| formula | symmetry | case | functional | remark | result |
|---|---|---|---|---|---|
| ZrTaRu₂ | P4/mmm | - | HISS | - | electronic DOS in a window of about ±0.2 eV centered on the Fermi energy 0.594 states/eV per atom; average band velocity magnitude at EF 4.473 10⁵ m/s |
| CsNbCl₆ | R3̄ | P = 8 GPa | DFT-r2SCAN | without LO-TO splitting | highest phonon wavenumber at q = 0 (without LO–TO splitting) 398 cm-1 |
| ordered LiAlSe₀.₅S₁.₅ | C2 | - | DFT-r2SCAN | - | low-frequency dielectric constant 6.6 |
| ordered Al₀.₅In₀.₅P₀.₂₅As₀.₂₅Sb₀.₅ | Cm | - | MACE-MPA-0 (machine-learned potential) | - | mean atomic volume 28.5 Å3/atom |
| V2Ag5Au3 | Amm2 | - | DFT-r2SCAN | doubtful: the cells may be in different spin or electronic states, so their differences needn't come from the stated change | electronic DOS in a window of about ±0.4 eV centered on the Fermi energy 0.464 states/eV per atom; maximum zone-centre phonon frequency ω_max of the modelled cell 219.1 cm-1 |
| Pt₈NiAu | P4/m | - | SCAN | - | electronic DOS in a window of about ±0.4 eV centered on the Fermi energy 0.957 states/eV per atom; spin polarization P close to the Fermi level -4.17 %; largest single-site spin moment (m_max) 1.314 Bohr magnetons |
| BaSrOsH₆ | F4̄3m | - | DFT-r2SCAN | - | hole effective mass mh* harmonically averaged over directions 4.011 mₑ; maximum zone-centre phonon frequency ω_max of the modelled cell 1880 cm-1; energy relative to the composition-weighted average of Ba₂OsH₆ and Sr₂OsH₆ in their Fm3̄m forms 14.63 meV atom⁻¹ |
| L12 Pd₃Ag | - | ε_biax = -2.25% in the (001) plane | DFT-r2SCAN | - | electronic DOS in a window of about ±0.2 eV centered on the Fermi energy 0.982 states/eV per atom; direction-averaged in-plane stress σip (positive for tension) -4.006 GPa |
| B19 VPt | Pmma | -0.8% uniaxial strain along [010] | DFT-PBEsol | - | electronic DOS in a window of about ±0.2 eV centered on the Fermi energy 0.956 states/eV per atom; average band velocity magnitude at EF 3.225 10⁵ m/s; elastic strain energy 1.469 meV atom⁻¹; uniaxial stress (tension positive) -4.262 GPa |
| Hf₃TaC₄ | I4/mmm | - | DFT-PBEsol | - | electronic DOS in a window of about ±0.2 eV centered on the Fermi energy 0.202 states/eV per atom; Hill-averaged shear modulus GH 209.9 GPa; Young's modulus E in the Hill approximation 501.6 GPa; elastic stiffness constant C11 590.8 GPa; elastic stiffness constant C12 112.3 GPa; elastic stiffness constant C13 114.2 GPa |
| RbTaOI₃Br | P1 | - | DD-RSH-CAM | - | theoretical Eg 2.51 eV |
| Ga₃GeCN₃ | Pm | P = 1.5 GPa | DFT-r2SCAN | - | theoretical Eg 2.51 eV |
| CsZnSbCl₆ | P312 | - | DFT-r2SCAN | - | mean atomic volume 33.7 Å3/atom |
| CuAl | Pnma | in the AuAl lattice | DFT-r2SCAN | - | minimum optical phonon frequency ω_min at the Γ point (imaginary modes negative) 49.65 cm-1 |
| Na2AgBr3 | I4/mmm | - | DFT-r2SCAN | - | direction-averaged optical dielectric constant 3.448; static refractive index n(0) averaged over directions 1.857; extraordinary minus ordinary refractive index -0.039 |
| CoRu₃ | C2/m | - | DFT-r2SCAN | - | electronic DOS in a window of about ±0.2 eV centered on the Fermi energy 1.094 states/eV per atom; average band velocity magnitude at EF 4.582 10⁵ m/s |
| ordered YZn₂Al₀.₅Ga₁.₅ | C222 | - | PET-OMat-S (machine-learned potential) | without LO-TO splitting | highest phonon wavenumber at q = 0 (without LO–TO splitting) 283 cm-1 |
| La₃O₄Cl | P4/mmm | - | DFT-r2SCAN | - | mean atomic volume 19.5 Å3/atom |
| ordered In₀.₂₅Ga₀.₂₅Al₀.₅N | R3m | - | DFT-HSE06 | - | theoretical Eg 2.19 eV |
| BAl₂N₃ | Cc | ε_biax = +1% in the (100) plane | DFT-r2SCAN | - | minimum optical phonon frequency ω_min at the Γ point (imaginary modes negative) 258.5 cm-1; direction-averaged optical dielectric constant 4.505; static refractive index n(0) averaged over directions 2.123 |
| MgGdCu₂ | Fm3̄m | - | HISS | - | compression modulus 65 GPa |
| MgPtO₃ | Cmcm | - | DFT-r2SCAN | doubtful | hole effective mass mh* harmonically averaged over directions 2.114 mₑ |
| SrAgSn | P6₃/mmc | in the BaAgSn lattice | optB86b-vdW | - | electronic DOS in a window of about ±0.2 eV centered on the Fermi energy 0.954 states/eV per atom |
| Ag₂CuAl₃ | Pm | - | EAM (force field) | doubtful: it relaxed to a cell whose proportions differ from the given one's by over 8% | mean atomic volume 16.0 Å3/atom |